Bi3 Cd4 Cs1 (P4/mmm, No. 123) / r2SCAN / average DOS within approximately ±0.2 eV of the Fermi level: 0.112 states/eV per atom
Mn2AgSnS4 (I-42m) / vdW-DF-C09 / average DOS within approximately ±0.2 eV of the Fermi level: 0.549 states/eV per atom / largest local magnetic moment (spin contribution): 3.773 μB
Ag1 Ba2 In7 (P-4m2, No. 115) / PBEsol / average DOS within approximately ±0.2 eV of the Fermi level: 0.378 states/eV per atom
Ag1 Al1 Cu1 Lu1 (F-43m, No. 216) / r2SCAN / average DOS within approximately ±0.2 eV of the Fermi level: 0.336 states/eV per atom / average Fermi velocity: 7.101 10⁵ m/s / VRH shear modulus G: 25.38 GPa / Hill-averaged Young's modulus: 70.45 GPa / second-order elastic constant C11: 133.5 GPa / second-order elastic constant C12: 90.62 GPa
Fe6BN2 (P-31m), at 15 GPa / r2SCAN / average DOS within approximately ±0.2 eV of the Fermi level: 0.535 states/eV per atom / degree of spin polarisation around E_F: -32.76 % / largest local magnetic moment (spin contribution): 2.542 μB
Mo1 Nb1 Ta2 W6 (Amm2, No. 38) / HSEsol / average DOS within approximately ±0.2 eV of the Fermi level: 0.373 states/eV per atom
Mg4Sc5Ni (P4/mmm) / r2SCAN / average DOS within approximately ±0.2 eV of the Fermi level: 0.842 states/eV per atom
B1 In1 Ir2 (Cmcm, No. 63) / LDA (remark: doubtful: the average over energy may be far from the value at the Fermi level itself, and can even change the other way) / average DOS within approximately ±0.2 eV of the Fermi level: 0.320 states/eV per atom
Ga4 Sc5 (C2/m, No. 12) / r²SCAN+SOC / average DOS within approximately ±0.2 eV of the Fermi level: 0.638 states/eV per atom
Al3 Zn2 (P-3m1, No. 164) / WC / average DOS within approximately ±0.2 eV of the Fermi level: 0.382 states/eV per atom
Ti4TaC5 (I4/m) / WC / average DOS within approximately ±0.2 eV of the Fermi level: 0.226 states/eV per atom
B20 manganese monosilicide (P2₁3, No. 198) / vdW-DF-C09 / average DOS within approximately ±0.2 eV of the Fermi level: 0.713 states/eV per atom / degree of spin polarisation around E_F: -40.77 % / largest local magnetic moment (spin contribution): 1.017 μB; vs measured: ordered moment = 0.4 μB (B20, for Mn, approximate, helical ordered state)
Mo1 Nb6 Pd1 (I4/mmm, No. 139), -1.5% biaxial strain in the (110) plane, other dimensions held / SOGGA / average DOS within approximately ±0.2 eV of the Fermi level: 0.761 states/eV per atom
Sn1 Ti6 Zn1 (P4/mmm, No. 123), +0.75% biaxial strain in the (001) plane / PBEsol / average DOS within approximately ±0.2 eV of the Fermi level: 1.057 states/eV per atom / strain-induced change in total energy: 0.767 meV atom⁻¹ / mean biaxial stress (tension positive): 1.162 GPa
Fe1 Mn1 Ni4 Pt2 (Pmm2, No. 25) / r2SCAN / average DOS within approximately ±0.2 eV of the Fermi level: 0.479 states/eV per atom / degree of spin polarisation around E_F: -40.06 % / largest local magnetic moment (spin contribution): 3.719 μB
In2 Nb3 Zn1 (P4/mmm, No. 123), at 3 GPa / TM (remark: doubtful) / average DOS within approximately ±0.2 eV of the Fermi level: 0.426 states/eV per atom
Ge1 Pt1 S2 Te2 (P-3m1, No. 164) / r2SCAN / average DOS within approximately ±0.2 eV of the Fermi level: 0.532 states/eV per atom
Ni5 Ti1 (Cmmm, No. 65), +1.5% biaxial strain in the (001) plane / MN15-L / average DOS within approximately ±0.2 eV of the Fermi level: 0.971 states/eV per atom
chromium ditelluride (Pnnm, No. 58), -0.5% biaxial strain in the (001) plane / r2SCAN (remark: not the ground state) / average DOS within approximately ±0.2 eV of the Fermi level: 0.557 states/eV per atom / largest local magnetic moment (spin contribution): 3.121 μB / strain-induced change in total energy: 0.539 meV atom⁻¹ / mean biaxial stress (tension positive): -0.640 GPa
rock-salt indium phosphide, at 1 GPa / vdW-DF3-opt2 / average DOS within approximately ±0.2 eV of the Fermi level: 0.555 states/eV per atom / average Fermi velocity: 7.395 10⁵ m/s / VRH shear modulus G: 37.97 GPa / Hill-averaged Young's modulus: 98.50 GPa / second-order elastic constant C11: 167.5 GPa / second-order elastic constant C12: 37.67 GPa; vs measured: InP (F-43m) at ambient pressure: shear modulus = 34 GPa; InP (zincblende, F-43m) at ambient pressure: Young's modulus = 92 GPa (single crystal, 300 K, any direction within (111) plane, derived from measured elastic constants, ultrasound velocity)
Au1 Cu1 (Pm-3m, No. 221) / LDA / average DOS within approximately ±0.2 eV of the Fermi level: 0.284 states/eV per atom / average Fermi velocity: 11.44 10⁵ m/s / VRH shear modulus G: 30.64 GPa / Hill-averaged Young's modulus: 87.04 GPa / second-order elastic constant C11: 185.0 GPa / second-order elastic constant C12: 181.4 GPa; vs measured: Au1 Cu1 (fcc, Fm-3m): Young's modulus = 102.97 GPa (polycrystal)
rock-salt mercury sulfide (Fm-3m, No. 225) / LDA / average DOS within approximately ±0.2 eV of the Fermi level: 0.460 states/eV per atom / average Fermi velocity: 6.212 10⁵ m/s
C2 Sc3 (P-3m1, No. 164) / r2SCAN / average DOS within approximately ±0.2 eV of the Fermi level: 0.330 states/eV per atom / VRH shear modulus G: 37.69 GPa / Hill-averaged Young's modulus: 96.53 GPa / second-order elastic constant C11: 219.8 GPa / second-order elastic constant C12: 61.71 GPa / second-order elastic constant C13: 20.03 GPa
Co1 La1 Pd1 Sb2 (P4/nmm, No. 129) / WC / average DOS within approximately ±0.2 eV of the Fermi level: 0.484 states/eV per atom